Simulation summary

As measured, MgO (Fm-3m) has an ionisation energy of 9.1 eV (UPS). wurtzite MgO (10-10) (8.6 Å thick layer) was studied in TPSS, where its ionization potential equals 5.40 eV.